Formula & Space group & System & Method & Remark & Result \\
\hline
alpha-quartz silica & - & Fe-for-Si substitution, charge +1, spin 3/2, about C2 symmetry, nucleus: O with 2 Si at 1.60 to 1.63 Å, 4.22 Å from the atom with the most spin, mean of 2 alike, the lower in isotropic coupling's size of 2 such & r2SCAN on HSE06 geometries & in a test radical the isotropic part was over 25% off the all-electron value & isotropic hyperfine parameter a for ¹⁷O -0.83 MHz; ¹⁷O dipolar hyperfine coupling T (A∥ = a$_{iso}$ + 2T) -0.58 MHz \\
monoclinic HfO2 & P21/c & Mg on Hf's site, charge -1, spin 1/2, about C1 symmetry, nucleus: O with 2 Hf at 1.98 to 2.00 Å and 1 Mg at 2.13 Å, 2.77 Å from the atom with the most spin & PBEsol on HSE06 geometries & this charge is never the stable one & isotropic hyperfine parameter a for ¹⁷O -3.25 MHz; ¹⁷O dipolar hyperfine coupling T (A∥ = a$_{iso}$ + 2T) -9.62 MHz; ¹⁷O quadrupole coupling constant 1.41 MHz; spin density integrated over the atom's Voronoi cell 0.061 electrons \\